compound & space group & method & remark & bulk modulus B [GPa] \\
\hline
monoclinic Y$_5$Ir$_2$O$_{12}$ & C2/m & r²SCAN & doubtful & 164 \\
orthorhombic MgHfTiAg & Cmm2 & r²SCAN & - & 87 \\
orthorhombic GaAl$_2$PSb$_2$ & Imm2 & PET-OMat-S+D3(BJ) (machine-learned potential) & - & 61 \\
monoclinic PdAu$_4$In & C2/m & PET-MAD-S 1.6 (machine-learned potential) & - & 116 \\
rhombohedral Sc$_3$InSi$_4$O$_{14}$ & R$\bar{3}$m & GGA-PBEsol & - & 254 \\
rhombohedral Sc$_4$PdCu$_2$Ga & R$\bar{3}$m & GGA-PBEsol & - & 101 \\
trigonal Nb$_3$MoAl$_2$C$_2$ & P3m1 & PET-OMat-S (machine-learned potential) & - & 166 \\
YSc4Pd5 & P4/mmm & GGA-PBEsol & - & 118 \\